Simulation summary

VF3 [C2/c] was studied in r2SCAN+U, where its calculated E<sub>g</sub> (direct) equals 1.27 eV. CoGaO<sub>6</sub>Te [#15] was studied in HSE, where its calculated E<sub>g</sub> (direct) equals 2.33 eV and its calculated band gap with SOC equals 2.32 eV.